At the r2SCAN+rVV10 with spin–orbit coupling level, Bi_S point defect in suspended monolayer 1T-HfS2 (remark: such values missed their lab check) shows a trap level Et − Ev (0/−) of 1.45 eV, a trap depth Ec − Et (0/−) of 0.11 eV and a (0/-1) charge transition level relative to the vacuum level of -5.19 eV.
According to transition-state theory on HSE06-D3(BJ)//r2SCAN+rVV10, pentakis(dimethylamido)tantalum adsorbed on a full inhibitor layer of acetic acid (bound by AcOH + OH* → C2H3O2* + H2O; 0.7 per nm²) on model SiOCH: methylated a-SiO2, 2.8 Si-CH3 nm⁻², 1.4 OH nm⁻² (lateral cell area 1.45 nm², under 10 Pa of gas) (remark: not checked against measurements; one patch of a glass that a learned potential made; the slab may have a lower form; with estimated vibrations) has a log₁₀ of the equilibrium fractional surface coverage of the undissociated molecule at 250 °C, reactions excluded of -9.3.